GaInZnO4 in R3m, V_In, ordered host, defect charge -3, defect density 1E20/cm³, carrier scattering of phonons omitted, direction-averaged | PBEsol (partly with r²SCAN force constants) + T-matrix and Boltzmann transport (remark: the same calculation in r2SCAN missed its lab check on dopants that give free carriers; the defect's scattering is probably a little low; the real, disordered material conducts heat much less well; a lower structure may have been missed; this charge state may not be the stable one) | κ_lat at room temperature with boundary scattering (L = 20 nm): 4.25 W/(m·K) | κ_lat at room temperature with boundary scattering (L = 100 nm): 6.70 W/(m·K) | κ_lat at room temperature with boundary scattering (L = 1000 nm): 10.7 W/(m·K)
Hf2Ga3 in Fdd2, r2SCAN structure, axes c < a < b | r²SCAN + Boltzmann transport with a constant relaxation time (remark: this method missed its lab check on Hall coefficients for a constant mean free path) | low-field Hall coefficient R0 for H ∥ a at T = 295 K: 2.40 ×10⁻¹⁰ m³/C | ordinary RH at 295 K (H ∥ b, low-field limit, negative if electron-like): 0.679 ×10⁻¹⁰ m³/C | low-field ordinary RH (295 K, H ∥ c): 6.14 ×10⁻¹⁰ m³/C | orientationally averaged weak-field ordinary Hall coefficient at 295 K: 3.07 ×10⁻¹⁰ m³/C
wurtzite AlN co-doped with Ga (4.17% of cation sites) and Lu (4.17% of cation sites), zero stress, one Al44Ga2Lu2N48 special quasirandom structure (SQS) | hybrid DFT (HSE06) (remark: the same calculation in r2SCAN+rVV10 missed its lab check) | ε∞ perpendicular to c: 4.26 | ε∞ parallel to c: 4.43
Al0.75Sc0.25N in the rock-salt (B1) structure with O replacing 12.5% of the anions and 4.17% of the cation sites left vacant for charge compensation, zero stress, one Al34Sc12N42O6 special quasirandom structure (SQS) | HSE06 on r²SCAN+rVV10 geometries (remark: the same calculation in r2SCAN+rVV10 missed its lab check) | energy difference from the wurtzite phase, E − E_wurtzite: 145.5 meV per formula unit
bare W(110), reaction Ru(tmm)(CO)3 → C7H5O3Ru* + H* (by C-H scission; Ru(tmm)(CO)3 = tricarbonyl(trimethylenemethane)ruthenium) at a full inhibitor layer of acetic acid (bound by AcOH → C2H3O2* + ½ H2; 7.4 per nm²), less one molecule per cell,, 1.48 nm² cell | optB88-vdW//r²SCAN+rVV10 (remark: not checked against measurements) | reaction energy before product desorption, relative to the separated reactants: 2.69 eV
P21/c monoclinic phase of ZrO2 with Y dopants on 6.25% of cation sites and Ta co-dopants on 6.25%, epitaxial constraint: polar phase (001), biaxial strain +2%, orientation of lowest energy for this phase, 1 SQS, Zr28Y2Ta2O64 | DFT (r2SCAN) (remark: not checked against measurements) | total energy difference with respect to the Pca2_1 ferroelectric film: -74.4 meV per formula unit
amorphous SiO2 with 4.1 OH/nm², band of the Si-H stretch of SiH2 bonded to I and O (2 modes per cell) at the reacting site after the step O-H* + SiH2I2 → O-SiH2I* + HI, simulation cell of 1.5 nm² | r²SCAN+rVV10 (remark: one small patch, and a learned potential made the glass; the product may have lower forms) | average length of the bonds undergoing the stretching vibration: 1.473 Å | Cartesian interatomic force constant along the bond: 17.8 eV/Å²
4H-SiC, Pd_{C}, at the 2b Wyckoff position with 4 Si nearest neighbours, average distance 1.88 Å | hybrid DFT (HSE06) | most positive stable charge: 2 e
Pca2₁ Hf0.5Zr0.5O2 with 12.5% La on cation sites, compensated by vacancies on 3.12% of O sites, (001) film, in-plane biaxial strain 0%, a single quasi-random Hf14Zr14La4O62 configuration | r²SCAN+rVV10 | theoretical density: 7.923 g/cc | effective polar phonon frequency: 269 1/cm
benzotriazole adsorbed on hydroxylated monoclinic HfO2(-111), with 2.3 terminal OH and 2.3 bridging OH per nm², molecularly adsorbed at 0.76 per nm² | rev-vdW-DF2//r²SCAN+rVV10 (remark: not checked against measurements) | adsorption energy E_ads (negative = exothermic): -1.56 eV
reaction Co(Me-amd)2* + H* → Co(Me-amd)* + HMe-amd* on Si-terminated CoSi2(111), HMe-amd: N,N'-dimethylacetamidine, Me-amd: N,N'-dimethylacetamidinate | rev-vdW-DF2 | Co-N separation at the saddle point for the dissociating bond: 2.16 Å | N-H bond length in the transition state (forming bond): 1.38 Å | absolute value of the transition-state imaginary frequency, frozen slab: 1021 1/cm | Bader charge on the adsorbate in the transition state (net): -0.90 e | ZPVE correction to the forward barrier height: -0.07 eV
amorphous In-Ga-Zn-O (In:Ga:Zn = 1:3:6), O atom (bonded to 1 In, 1 Ga and 2 Zn; 2.76 Å from the defect) at an O vacancy holding two H (charge 0; as two H on metals; the missing O was bonded to 1 Ga and 3 Zn; nearest metals Zn at 2.0 Å, Zn at 2.1 Å, Ga at 2.6 Å, Zn at 2.8 Å and Zn at 3.3 Å) | DFT (r2SCAN) (remark: such values missed their lab check; a learned potential made the glass) | nuclear quadrupole coupling constant C_Q of ¹⁷O: -2.68 MHz | electric-field-gradient (EFG) asymmetry η: 0.56
B adatom overlayer on Mo(110), A = 1.12 nm² | r²SCAN+rVV10//rev-vdW-DF2 | mean reaction energy per adsorbate for forming the adlayer from BH3(g) and H2(g), at 0.9 nm⁻²: -1.07 eV | mean reaction energy per adsorbate for forming the adlayer from BH3(g) and H2(g), at 5.3 nm⁻²: -1.49 eV | mean reaction energy per adsorbate for forming the adlayer from BH3(g) and H2(g), at 10.7 nm⁻²: -1.51 eV | mean reaction energy per adsorbate for forming the adlayer from BH3(g) and H2(g), at 22.3 nm⁻²: -1.43 eV | mean reaction energy per adsorbate for forming the adlayer from BH3(g) and H2(g), at 23.2 nm⁻²: -1.43 eV
normal Ga-O bond near the interface of a-HfO2 on a-InGa3Zn2O8, 2.2 Å into the amorphous InGa3Zn2O8 from interface 1, total charge 0, reaction: Ga-O + HF → Ga-F + H-O | DFT (r2SCAN) (remark: one path at one site in one model; the bonds that change differ from those named; an end point may not be fully relaxed; the path dips below its end; the products have a lower arrangement; not checked against measurements) | energy change from the isolated neutral site and gaseous HF to the final state: -0.09 eV
single Mo adatom on Ir-substituted Cu(100) (Ir in 1/4 of the top layer) | r²SCAN+rVV10 (remark: the adatom is metastable, as it's lower once it enters or rearranges the surface; functionals disagree on its spin; the added element's arrangement is assumed) | adatom–Ir bond length (shortest) at the most stable site: 2.31 Å | Δz from the clean surface's topmost atom, at the most stable binding site: 1.74 Å | atoms-in-molecules (AIM) charge at the lowest-energy site: 0.55 e | absolute Hirshfeld spin moment of the adatom at its most stable site: 2.64 μB
one Ag atom on unsupported 1H-MoS2 monolayer at 6% biaxial tensile strain with a closest pair of S vacancies split between the two faces | rev-vdW-DF2 on r²SCAN+rVV10 geometries (remark: not checked against measurements; leaving the opening costs more) | energy barrier for passing through the monolayer from the landing site: 1.30 eV
amorphous gallium zinc oxide with an atomic Ga:Zn ratio of 5:1, Zn atom (bonded to 5 O at 1.96 to 2.26 Å), pristine structure from quench run 1 | LAK on r²SCAN geometries (remark: such values missed their lab check; a learned potential made the glass) | ⁶⁷Zn C_Q: 16.1 MHz
pristine (-111) facet of m-ZrO2, reacted SiHMe3 (split into C3H9Si (on O) and H (on Zr)), at a coverage of 0.75/nm² | r²SCAN on r²SCAN+rVV10 geometries (remark: other products may be lower) | vacuum-level shift upon adsorption (vs. the adsorbate-free surface): -0.45 eV
the reaction HBr* → Br* + H* on N/Ti-terminated TiN(100) | RPBE//rev-vdW-DF2 (remark: no saddle was found on the path; a reactant or product has no intact minimum) | maximum energy along the proposed reaction path, relative to the gas-phase reactant: 0.09 eV
otherwise clean Si(001)-2×1, reaction F* + H* → HF(g) (recombinative desorption) at the two atoms of one dimer (Si-F and Ge-H), 2.36 nm² cell | HSE06-D3(BJ)//r²SCAN+rVV10 (remark: its k-points omit Γ, so the gap may be too wide) | post-reaction slab LUMO (vs. vacuum, any volatile product removed): -4.53 eV
zinc blende AlN with Zn on 8.33% of the cation sites and Si on 8.33% of the cation sites, stress-free, one quasi-random Al40Zn4Si4N48 cell | r²SCAN+rVV10 (remark: not checked against measurements) | cell parameter a: 4.363 Å
Ru(0001)-p(2×2)-O (θ = 1/4, hcp sites), C atom (bonded to 2 H and 2 C; one of 2 alike) of intact adsorbed trimethyl(pyrrolidino)silane, at a coverage of 0.99/nm² | RPBE ΔSCF on r²SCAN+rVV10 geometries (remark: its lab check passed, but had no case like this) | Fermi-referenced C 1s XPS binding energy calibrated to a single measured peak: 284.66 eV
gas-phase electron-impact dissociative ionization ZrF3(NH2) + e⁻ → NH2⁺ + ZrF3 + 2e⁻ | r²SCAN-D4//ωB97X-D3(BJ) (remark: not checked against measurements) | thermodynamic threshold (T = 0 K): 15.27 eV
the gas-phase dissociative ionization e⁻ + SF5 → SF4 + F⁺ + 2 e⁻ | CCSD(T)//ωB97X-D3(BJ) (remark: not checked against measurements) | thermodynamic threshold (T = 0 K): 18.93 eV